DFT results

## Ca1 Ir2 O5 [No. 10]
r2SCAN results
V/N: 11 Å3/atom

## Bi1 Li2 Mg4 Sb1 Te2 [No. 8], light: sun, lifetime: 1, gap: HSE06, bands: semilocal
AMSET (on r2SCAN's bands) results
μe in the photovoltaic cell: 122.4 cm2/V·s
μp in the cell: 116.0 cm2/V·s

## Mn3 N4 W1 [No. 215]
r2SCAN results
magnetization M: 0.0 μ_B/atom

## Al1 Cr1 Ga2 Ru4 [No. 107], double counting: following, kelvin: 600
PBEsol+DMFT at 600 K, paramagnetic results
DMFT bandgap Eg in the PM phase: 0.0 eV
largest long-lived local moment of the paramagnet along a single axis from dynamical mean-field theory: 2.40 μB
highest DMFT-calculated instantaneous local moment along the quantization axis: 2.86 μB

## Sb1 Te3 [No. 5]
r2SCAN+rVV10 results
mass density: 6.36 g/cm3
ΔE vs. competing phases: 4 meV/atom
E_coh per atom: 2.65 eV/atom
density of states at the Fermi energy: 0.00 per eV per atom

## cubic Rb2TeI6
diffusion Monte Carlo on cohesion (with LDA's fixed nodes, against r2SCAN+rVV10) results
DMC correction to the cohesive energy: -0.13 eV/atom

## As2 S2 Te1 [No. 8], (130) slab
r2SCAN+rVV10 results
surface energy per unit area: 0.3 J/m^2

## Be1 H7 K1 Os1 [No. 2]
r2SCAN results
V/N: 11 Å3/atom

## Sc2MoO6 [Pbca]
r2SCAN results
mass density: 4.61 g/cm3
ΔE vs. competing phases: 13 meV/atom
E_coh per atom: 6.51 eV/atom

## Ir2 Mn1 W1 [No. 25], double counting: fixed, bands: r2scan, kelvin: 600
r2SCAN+DMFT at 600 K with a fixed double counting, paramagnetic results
DMFT bandgap Eg in the PM phase: 0.0 eV
long-time μ_loc (DMFT): 0.96 μB
instantaneous on-site magnetic moment m_inst (DMFT): 2.3 μB

## O5 Ta2 Zn1 [No. 63]
r2SCAN results
V/N: 13 Å3/atom

## Bi1 La1 Pd1 S5 [No. 26]
r2SCAN+rVV10 results
formation energy from the elements: -1.0 eV/atom

## Cr1 La1 O6 Y1 [No. 2]
r2SCAN results
V/N: 13 Å3/atom

## SrTiO2 [Pmma]
r2SCAN+U results
V/N: 15 Å3/atom

## Cr1 Cu1 Mg1 Te3 [No. 160]
r2SCAN+rVV10 results
mass density: 5.95 g/cm3
ΔE vs. competing phases: 92 meV/atom
E_coh per atom: 3.35 eV/atom
density of states at the Fermi energy: 0.17 per eV per atom

## Cr3Ni3Pd [Imm2], no spin
r2SCAN results
mass density: 9.10 g/cm3
E_coh per atom: 3.82 eV/atom
density of states at the Fermi energy: 1.196 per eV per atom